{"formula": "monoclinic ZrO2", "case": "C(O)-Al(Zr) complex, charge +2, spin 1/2, on the O site with 3 Zr at a mean 2.09 Å, about C1 symmetry, nucleus: Zr with 7 O at 2.08 to 2.30 Å, 3.21 Å from the atom with the most spin", "xc": "DD-PBE0 on HSE06 geometries", "remark": "the isotropic part lacks core polarization", "Zr-91 spin-dipolar hyperfine constant A_dip (A∥ = A_iso + 2A_dip) [MHz]": -2.51}
{"formula": "HfZrO4", "sg": "Pc", "case": "H(i)-Al(Hf) complex, polar orthorhombic phase, Hf and Zr in alternate (001) planes, charge -1, spin 1/2, about C1 symmetry, nucleus: Zr with 7 O at 2.06 to 2.48 Å, with the most spin", "xc": "PBEsol on HSE06 geometries", "remark": "hardly checked against measurements for such a metal; this charge is never the stable one; the orbital term is left out, and may be large; the isotropic part lacks core polarization", "Zr-91 spin-dipolar hyperfine constant A_dip (A∥ = A_iso + 2A_dip) [MHz]": -13.7}